Calculated properties

With AMSET (on r2SCAN's bands), we obtain for 2H-silver aluminium oxide a mobility of electrons in the photodiode of 75.9 cm²/(V s) and a mobility of holes in the photodiode of 6.2 cm²/(V s). With AMSET (on r2SCAN+U's bands), we obtain for ilmenite-type CuVO3 [R-3] (wavelength: 1000, thickness: 2500, diameter: 30, bias: 5, gap: HSE06, bands: semilocal) a mobility of electrons in the photodiode of 8.8 cm²/(V s) and a mobility of holes in the photodiode of 3.2 cm²/(V s). Calculations on CaAl4O7 [C2/c] (wavelength: 193, thickness: 2000, diameter: 80, bias: 5, gap: HSE06, bands: semilocal, hole mobility: 1.5) with AMSET (on r2SCAN's bands) (remark: with an input set by hand) yield a mobility of electrons in the photodiode of 41.3 cm²/(V s). Calculations on SiAsSe [Pnna] with AMSET (on r2SCAN's bands) yield a mobility of electrons in the photodiode of 17.0 cm²/(V s) and a mobility of holes in the photodiode of 9.8 cm²/(V s). Calculations on TlTeI3 [P1] with AMSET (on r2SCAN's bands) yield a mobility of electrons in the photodiode of 1.0 cm²/(V s) and a mobility of holes in the photodiode of 1.2 cm²/(V s). With AMSET (on HSE06's bands), we obtain for Ba3Sr3Bi2N2 [P6_3/mmc] a mobility of electrons in the photodiode of 34.2 cm²/(V s) and a mobility of holes in the photodiode of 104.6 cm²/(V s). Calculations on CaB2C6 [Fmm2] with AMSET (on HSE06's bands) yield a mobility of electrons in the photodiode of 326.3 cm²/(V s) and a mobility of holes in the photodiode of 311.3 cm²/(V s). Calculations on Ba4Hf3O10 [I4/mmm] (wavelength: 355, thickness: 2000, diameter: 50, bias: 3, gap: HSE06, bands: hse06) with AMSET (on HSE06's bands) yield a mobility of electrons in the photodiode of 38.5 cm²/(V s) and a mobility of holes in the photodiode of 5.7 cm²/(V s). Calculations on AlSiCN [P3m1] with AMSET (on r2SCAN's bands) yield a mobility of electrons in the photodiode of 622.8 cm²/(V s) and a mobility of holes in the photodiode of 133.3 cm²/(V s). With AMSET (on HSE06's bands), we obtain for GeSeS [P2_1/c] a mobility of electrons in the photodiode of 57.5 cm²/(V s) and a mobility of holes in the photodiode of 40.2 cm²/(V s). With AMSET (on r2SCAN's bands), we obtain for PbBiO2I [I4mm] a mobility of electrons in the photodiode of 5.6 cm²/(V s) and a mobility of holes in the photodiode of 5.1 cm²/(V s). With AMSET (on r2SCAN's bands), we obtain for Sr4CaO5 [I4/m] a mobility of electrons in the photodiode of 37.7 cm²/(V s) and a mobility of holes in the photodiode of 6.0 cm²/(V s). With AMSET (on HSE06's bands), we obtain for ZrGeTe4 [Cmc2_1] (wavelength: 940, thickness: 600, diameter: 5, bias: 1.2, gap: HSE06, bands: hse06) a mobility of electrons in the photodiode of 151.8 cm²/(V s) and a mobility of holes in the photodiode of 176.8 cm²/(V s). Calculations on HgIn2O4 [Fd-3m] (wavelength: 355, thickness: 2000, diameter: 50, bias: 3, gap: HSE06, bands: semilocal, hole mobility: 20) with AMSET (on r2SCAN's bands) (remark: with an input set by hand) yield a mobility of electrons in the photodiode of 293.3 cm²/(V s). Calculations on Cd4Te3Se [Pmm2] with AMSET (on r2SCAN's bands) yield a mobility of electrons in the photodiode of 630.0 cm²/(V s) and a mobility of holes in the photodiode of 47.0 cm²/(V s). With AMSET (on r2SCAN's bands), we obtain for AuAsS [Pca2_1] a mobility of electrons in the photodiode of 292.5 cm²/(V s) and a mobility of holes in the photodiode of 106.6 cm²/(V s).